{"formula": "Pa3P4", "sg": "I-43d, No. 220", "case": "chlorine atom occupying a phosphorus lattice site, 1 of 16 replaced", "xc": "DFT (PBEsol)", "ΔE_sub [eV]": 0.08}
{"formula": "thortveitite-type indium germanate", "sg": "C2/m, No. 12", "case": "phosphorus atom occupying an indium lattice site, 1 of 6 replaced", "xc": "HSE06 hybrid DFT", "ΔE_sub [eV]": 2.53}
{"formula": "ZnCr2SnO6", "sg": "R3, No. 146", "case": "fluorine atom occupying an oxygen lattice site (site 2 of 2), 1 of 24 replaced", "xc": "N12", "remark": "doubtful: it includes the strain energy of another functional's geometry", "ΔE_sub [eV]": 0.61}
{"formula": "A15 Mo3Si", "sg": "Pm-3n", "case": "V substituting for Si, 1 in 8", "xc": "r2SCAN meta-GGA", "ΔE_sub [eV]": 1.53}
{"formula": "Be6NiZn", "sg": "R-3m, No. 166", "case": "iron atom occupying a beryllium lattice site (next to 10 Be, 1 Ni and 3 Zn), 1 of 24 replaced", "xc": "DFT (PBEsol)", "ΔE_sub [eV]": 0.12}
{"formula": "NiAs-type SnCu", "sg": "P6_3/mmc, No. 194", "case": "platinum atom occupying a tin lattice site, 1 of 16 replaced", "xc": "mBEEF", "remark": "doubtful: it includes the strain energy of another functional's geometry", "ΔE_sub [eV]": 0.62}
{"formula": "SnSb4Se7", "sg": "P2_1/m, No. 11", "case": "aluminum atom occupying a tin lattice site, 1 of 4 replaced", "xc": "r²SCAN+rVV10", "ΔE_sub [eV]": 0.06}
{"formula": "Sc4RuIr3", "sg": "I4/mmm, No. 139", "case": "hafnium atom occupying a scandium lattice site, 1 of 16 replaced", "xc": "N12", "remark": "doubtful: it includes the strain energy of another functional's geometry", "ΔE_sub [eV]": -0.47}
{"formula": "β-gallium(II) sulfide", "case": "bismuth atom occupying a sulfur lattice site, 1 of 16 replaced", "xc": "r²SCAN+D3(BJ)", "ΔE_sub [eV]": 3.08}
{"formula": "In6P5As", "sg": "Pm, No. 6", "case": "tin atom occupying an arsenic lattice site, 1 of 4 replaced", "xc": "r2SCAN meta-GGA", "remark": "doubtful", "ΔE_sub [eV]": 1.96}
{"formula": "Na2Ge3P3", "sg": "P-1", "case": "Ca substituting for Na (12-fold site), 1 in 8", "xc": "r2SCAN meta-GGA", "ΔE_sub [eV]": -0.23}
{"formula": "Nb3Au2", "sg": "I4/mmm, No. 139", "case": "platinum atom occupying a niobium lattice site (next to 2 Au and 12 Nb), 1 of 15 replaced", "xc": "DFT-LDA", "remark": "doubtful: it includes the strain energy of another functional's geometry", "ΔE_sub [eV]": 0.00}